DFT results

crystal, symmetry, method, result
VGa₂Br₈, C2/m, r²SCAN+U+rVV10, G 6.1 GPa; Young's modulus (Y) 15.7 GPa; Poisson ratio (ν) 0.28; volumetric mass density 4.15 g cm⁻³; bulk modulus B 10.6 GPa; universal anisotropy index A^U 3.8
Cu₂Pd₂Nb, C2/m, r2SCAN, number of electrons in occupied 4d states per Nb atom 4.3; mean energy of the filled niobium 4d states measured from the Fermi level -2.90 eV; number of electrons in occupied 4d states per Pd atom 9.2; mean energy of the filled palladium 4d states measured from the Fermi level -3.57 eV; number of electrons in occupied 3d states per Cu atom 9.7; mean energy of the filled copper 3d states measured from the Fermi level -3.02 eV
BiSc₂As, P6₃/mmc, r2SCAN, mean interband ε″ (800–2500 nm) 13
Ta6NiAl2, P-62m, r2SCAN, unscreened plasma frequency 3.15 eV; rms electron group velocity at E_F 3.46 ×10⁵ m/s; ρ·λ 18.8 ×10⁻¹⁶ Ω m²; smallest intraband plasma frequency 1.55 eV; maximum plasma frequency 5.00 eV; ρλ product along the best axis 7.74 ×10⁻¹⁶ Ω m²
Pd₆Hf₅Mg, Immm, r2SCAN, R(450 nm) 32 %; R(550 nm) 43 %; R(633 nm) 54 %; R(650 nm) 56 %
MnHg₃O₂F₆, P3̄m1, r²SCAN with spin–orbit coupling, orbital moment per Mn atom (M ∥ c) -0.019 Bohr magnetons; Mn orbital moment for magnetization along the a axis -0.020 Bohr magnetons
Ru₂Mo, P6₃/mmc, r2SCAN, worst-axis ρ_0λ 10.7 ×10⁻¹⁶ Ω m²
ZrTi, Pmc21, r2SCAN, unscreened plasma frequency 2.06 eV; rms electron group velocity at E_F 2.16 ×10⁵ m/s; ρ·λ 27.6 ×10⁻¹⁶ Ω m²; smallest intraband plasma frequency 1.53 eV; maximum plasma frequency 2.34 eV; ρλ product along the best axis 19.2 ×10⁻¹⁶ Ω m²